Simulation summary

1. GeSbBr₈ in C2, no. 5: r2SCAN+rVV10 calculated smallest direct gap 0.85 eV
2. W2Be2C3 in P63/mmc: r2SCAN meta-GGA shear modulus 242.6 GPa, tensile modulus 579 GPa
3. MgNi4S5 in I4/mmm: r2SCAN+rVV10 enthalpy of formation -0.68 eV atom⁻¹
4. MnF3 in P212121: r2SCAN+U magnetization M 1.00 μB per atom
5. Ca₃Bi₂O in Cmcm, no. 63, (0 2 1) face: r2SCAN+rVV10 surface energy σ 0.74 J m⁻²
6. Cu₂ZnO₄ in P2/c, no. 13: HSE06 hybrid DFT calculated bandgap 1.65 eV
7. LaMn₂Al₂ in I4/mmm, no. 139: r2SCAN meta-GGA maximum magnetic moment on an individual atom 3.93 μ_B, magnetisation μ0M 0.00 T, magnitude of the spin polarisation of the Fermi-level density of states 0.00 %, min(E_non-FM) − EFM -166.8 meV per magnetic atom
8. TeSO in P2₁, no. 4: r2SCAN+rVV10 ρ 4.26 g/cm^3, E_compound − E_competing phases 152 meV per atom, atomization energy per atom 3.26 eV atom⁻¹